Calculated properties

When interstitial O at the asymmetric 52.2° grain boundary (3 -4 0)/(2 -11 10) (Σ75) in fcc Rh (site ranked 1 of 164 from the most stable by a learned potential, 0.92 solute atoms per nm²) is calculated with r2SCAN meta-GGA (remark: not checked against measurements), the segregation energy vs. lowest-energy bulk site in Rh (E_seg < 0: bound) is -1.85 eV.